We ran DD-PBE0 on Cl_O in amorphous In-Ga-Zn-O (In:Ga:Zn = 1:2:1) (O site with Zn–O = 1.99 Å, In–O = 2.16, 2.23 Å and Ga–O = 2.18 Å before defect formation) (remark: a learned potential made the glass; not checked against measurements; one site in one model; may include the glass's own relaxation) and found that its Fermi level, counted upwards from the conduction band minimum, at which the ion takes two electrons and parts into a neutral O vacancy and a distant ion (charge +1) is -0.55 eV.
We ran DFT-PBEsol on hexagonal elemental silicon (Si) (P63/mmc, #194) (hexagonal-diamond structure, in shear on (0001) along [2-1-10], other stresses relaxed) and found that its shear stress based on instantaneous area at a shear strain γ of 1.4% is 0.66 GPa, its shear stress based on instantaneous area at a shear strain γ of 3.5% is 1.65 GPa, its shear stress based on instantaneous area at a shear strain γ of 7% is 3.28 GPa, its shear stress based on instantaneous area at a shear strain γ of 10.5% is 4.80 GPa, its shear stress based on instantaneous area at a shear strain γ of 14% is 6.15 GPa and its shear stress based on instantaneous area at a shear strain γ of 17.5% is 7.09 GPa.
We ran DFT-r2SCAN on a Ge dangling bond (backed by three Si) with added OH near the interface of SiO2 on relaxed Si0.75Ge0.25(001) (at a depth of 0.6 Å in the Si0.75Ge0.25 from interface 2) (remark: one site in one model; one charge is only metastable; a lower structure may be missing; the passivant doesn't stay bonded at the defect; the defect moves or rebonds away from this site; its rebonding leaves an atom further out short of a bond; its depth differs with its charge; the same calculation in HSE06 missed its lab check) and found that its energy of the 0/-1 transition level relative to the valence-band edge of Si0.75Ge0.25 is 1.40 eV, its energy of the 0/-2 transition level relative to the valence-band edge of Si0.75Ge0.25 is 1.04 eV and its energy of the -1/-2 transition level relative to the valence-band edge of Si0.75Ge0.25 is 0.68 eV.
When gaseous Ni(OAc) (name: (acetato)nickel) is calculated with binary-encounter-Bethe (BEB) theory on G0W0 levels//ωB97X-D3(BJ) (remark: not checked against measurements), the total ionization cross section at an incident electron energy of 8 eV is 0.00404 Å², the total ionization cross section at an incident electron energy of 10 eV is 0.214 Å², the total ionization cross section at an incident electron energy of 12 eV is 0.745 Å², the total ionization cross section at an incident electron energy of 15 eV is 1.90 Å², the total ionization cross section at an incident electron energy of 20 eV is 4.31 Å² and the total ionization cross section at an incident electron energy of 30 eV is 7.90 Å².
We ran r2SCAN+rVV10 on rev-vdW-DF2 geometries on an ordered monolayer of the thiol C7H8S (R-SH → RS* + ½ H2, R = benzyl) on bare Al(111) (4.84 molecules per nm², 2 per cell) (remark: not checked against measurements; a thicker slab binds a little more weakly) and found that its SAM formation energy per molecule vs the unfunctionalized surface and gas-phase precursor (negative if exothermic) is -1.52 eV.
We ran rev-vdW-DF2//r2SCAN+rVV10 on the reaction Sc(CF3COO)2* + CF3COOH(g) → Sc(CF3COO)3* + H* (on O) at a top Sc atom (originally bonded to 5 O) on clean bixbyite Sc2O3(111) (1.67 nm² slab cell) (remark: not checked against measurements; a state may be metastable) and found that its energy of reaction for ligand uptake is -2.06 eV.
We ran optB88-vdW//rev-vdW-DF2 on the reaction Ni(CH2CHCH2)Cp(g) + 3 H2(g) → Ni(s) + 4 C2H4(g) (remark: this method missed its lab check, putting depositions too far uphill) and found that its ΔE_rxn (electronic) is -0.54 eV, its ΔG at 200 °C with each gas at 1 bar is -0.64 eV, its ΔG at 300 °C with each gas at 1 bar is -0.75 eV and its ΔG at 400 °C with each gas at 1 bar is -0.84 eV.
When the etch step (*O)2SiF2 + Cl(g) → (*O)SiClF2 + *O• (Cl• breaking the Si-O back bond, from the Si side) on F-covered amorphous SiO2 (4.1 F atoms/nm²) (initial bond lengths at one Si site: Si–F 1.56 and 1.58 Å, Si–O 1.60 and 1.61 Å, cell area 1.45 nm²) is calculated with transition-state theory on HSE06-D3(BJ)//r2SCAN+rVV10 with a CCSD(T) cluster correction (remark: this method missed its lab check on barriers; a lower path may exist; one patch of a glass that a learned potential made; one site of one small amorphous model; semilocal DFT tends to lower or remove radicals' barriers; the surface is metastable, as it has a lower form; without the halogen atom's spin-orbit coupling), the log10 of the rate per empty site in s⁻¹ for gas-phase reactant at 1 Torr crossing the barrier at 25 °C is -30.2, the log10 of the rate per empty site in s⁻¹ for gas-phase reactant at 1 Torr crossing the barrier at 250 °C is -15.3 and the log10 of the rate per empty site in s⁻¹ for gas-phase reactant at 1 Torr crossing the barrier at 600 °C is -7.3.
We ran r2SCAN with half a core hole on an O atom (neighbours Ga at 1.82 Å (which has 4 O), In at 2.06 Å (5 O), In at 2.12 Å (6 O)) in indium gallium oxide (amorphous, 1 In per 2 Ga) (undefected host, quenched structure no. 6, broadening width 1 eV, energies corrected to reproduce the experimental peak in ZnO) (remark: not checked against measurements; a learned potential made the glass) and found that its O K-edge XAS peak cross-section (1st of 2 peaks) is 1.03 Mb and its O K-edge absorption cross section at the 2nd of 2 peaks is 1.08 Mb.
We ran DFT-r2SCAN on a substitutional Ti impurity at the Y site in C-type yttrium sesquioxide (Y site type: 6 × O at mean 2.28 Å, spin polarization 1 μB at q = 0 and 2 μB at q = -1) (remark: this method missed its lab check) and found that its (0/−) thermodynamic transition level above the valence band edge is 4.54 eV and its (0/−) thermodynamic transition level below the conduction band edge is 0.13 eV.
We ran DFT-r2SCAN on an In atom (with a share of the trapped electrons; neighbours O at 2.09, 2.09, 2.10 and 2.20 Å; nearest metal In at 2.79 Å; 5.31 Å from the defect) at interstitial H (charge -1; as a hydroxyl; nearest metals Zn at 2.3 Å, Zn at 2.4 Å, In at 2.8 Å, Zn at 3.0 Å and In at 3.0 Å) in indium zinc oxide (amorphous, 1 In per 2 Zn) (remark: not checked against measurements; a learned potential made the glass; it may ionize in a larger cell; metals trap two of the electrons, and in HSE06 such forms are almost never as stable as charge +1; without the cell's charged background, about 0.2 eV higher per unit of positive charge; with the core hole its sign may differ) and found that its initial-state ΔBE(In 1s) vs. the In mean in the defect-free film is 0.24 eV and its initial-state In 1s core-level binding energy shift relative to the same atom in the defect-free structure is 0.06 eV.
When CH3C(CH2)N* on Al-terminated NiAl(100) is calculated with optB88-vdW//rev-vdW-DF2 (remark: the same calculation in rev-vdW-DF2 missed its lab check), the ΔE_f (vs. CH4(g), NH3(g), H2(g)) is 0.94 eV.
When a single Ni adatom at a B step (with a triangular microfacet) of Pt(111) is calculated with DFT-PBEsol (remark: the same calculation in r2SCAN+rVV10 missed its lab check on metal adatoms), the energy change on adsorbing a free atom at the step's foot (negative if bound) is -5.020 eV.
We ran DFT-r2SCAN on tungsten-doped rutile GeO2 (P42/mnm), 2.08% Ge-site substitution, 7.5×10²⁰ cm⁻³ (periodic neutral dopants, r2SCAN lattice of the undoped material, dopant site symmetry mmm, SOC not included) (remark: the same calculation in HSE06 missed its lab check; another form is close in energy, and other methods may prefer it; dopant states pin the Fermi level, so the carrier count is an estimate) and found that its calculated ΔE_g on doping (host-like band edges) is 0.101 eV.
When an O atom (bonded to 2 Ti at 1.94 to 2.07 Å and 1 Zr at 2.01 Å; 2.7 Å from the defect's centre; 1.7 Å into the monoclinic ZrO2(010) from the electrode's outer plane) at F on O's site (2.0 Å into the monoclinic ZrO2(010) from the electrode's outer plane) in a stack of m-phase ZrO2(010) film between TiN(001) contacts with 5.5 added oxygen atoms per square nanometer is calculated with LAK ΔSCF on r2SCAN geometries (remark: atoms' shifts narrowly missed their lab check; one small model of the interface; the shift's zero is unsure by a few tenths of an eV), the O 1s CLS vs. the average BE 3–5.5 Å from the metal in defect-free m-ZrO2(010) is -0.68 eV.
We ran LAK on r2SCAN geometries on a Ga atom (bonded to 4 O; 2.62 Å from the defect) at interstitial H (charge -1; as H on metal; nearest metals Ga at 1.5 Å, Ga at 2.4 Å, Ga at 2.6 Å, Ga at 3.0 Å and Ga at 3.1 Å) in gallium zinc oxide (amorphous, 5 Ga per 1 Zn) (remark: such values missed their lab check; a learned potential made the glass; usually not the lowest form at this charge) and found that its ⁷¹Ga quadrupole coupling C_Q (eQV_zz/h) is 10.9 MHz.
We ran DFT-r2SCAN on Cu diffusion along the coincidence interface of Ru(0001) with Si-terminated 3C-SiC(111) (domain-matched at 4:3 surface unit cells, 30° twist, SiC carrying strains of 1.4% and 1.4%) (remark: this method missed its lab check; an idealized interface) and found that its relative energy of substitutional Cu, referenced to the most stable Cu state there is 0.00 eV and its excess energy of the Cu_Ru–V_Ru defect complex over the most favorable Cu state there is 1.72 eV.
When migration of the O atom deeper into RuAl at its Al-terminated (100) surface (5.6 oxygen adatoms per square nanometer (4 per cell), all left on the surface but the most weakly bound, which moves from its best surface site to its best buried site no deeper than 2.15 Å) is calculated with RPBE + harmonic transition-state theory on rescaled rev-vdW-DF2 geometries and vibrations (remark: not checked against measurements; rough, as the saddle is mainly a motion of other atoms; the saddle leads to a state with another adatom moved), the log₁₀ rate constant (s⁻¹) at 200 °C is -21.5, the log₁₀ rate constant (s⁻¹) at 300 °C is -15.6 and the log₁₀ rate constant (s⁻¹) at 400 °C is -11.4.
We ran rev-vdW-DF2 on r2SCAN+rVV10 geometries on the reaction S-S + HCl → S-Cl + H-S of one molecule with one S-S bond in GeS2 in non-crystalline form (at a representative 2.06 Å bond whose attacked S binds 1 S and 1 Ge and whose leaving S binds 1 S and 1 Ge at 94° to the bond) (remark: the same calculation in r2SCAN+rVV10 missed its lab check on reaction energies; a learned potential made the glass) and found that its overall reaction energy from the free gas molecule and guest-free glass to the product (negative if downhill) is 0.24 eV.
We ran RPBE//rev-vdW-DF2 on the reaction Mo(CO)2* → Mo(CO)* + CO* on Si-terminated Mo5Si3(110) (remark: only an estimate, as no saddle converged) and found that its activation energy from the adsorbed reactant is 0.78 eV.
When a Zn atom (bonded to 4 O at 1.90 to 2.06 Å) in gallium zinc oxide (amorphous, 1 Ga per 1 Zn) (quenched structure 8, no defects) is calculated with HSE06 on r2SCAN geometries (remark: such values missed their lab check; a learned potential made the glass), the zinc-67 quadrupolar coupling C_Q is 25.3 MHz.
When the reaction CH3C(O)CHCCH* → CH2C(O)CHCCH* + H* on Sc/Si-terminated ScSi(010) (axes c < a < b) is calculated with rev-vdW-DF2, the C-H bond length in the transition state (breaking bond) is 1.63 Å, the magnitude of the imaginary frequency at the transition state in the rigid-slab approximation is 1025 1/cm, the Bader charge on the adsorbate in the transition state (net) is -3.13 e and the ΔZPE‡ (forward) is -0.16 eV.
We ran DFT-r2SCAN on the 13 O atoms (those within 4 Å of the defect) at an O vacancy (charge +2; the missing O was bonded to 4 In; nearest metals In at 1.8 Å, In at 2.4 Å, In at 2.9 Å, In at 3.0 Å and Zn at 3.2 Å) in indium zinc oxide (amorphous, 5 In per 1 Zn) (remark: not checked against measurements; a learned potential made the glass; without the cell's charged background, about 0.2 eV higher per unit of positive charge) and found that its mean initial-state chemical shift in O 1s binding energy with respect to the same sites in the defect-free host is 0.20 eV.
When an extra Co atom in amorphous SiOₓ with x = 1.5 (mean over cells' lowest sites) is calculated with PBEsol on r2SCAN geometries (remark: not checked against measurements; the glass is a bond-switching model), the (0/−) thermodynamic transition level above the valence band edge is 1.29 eV.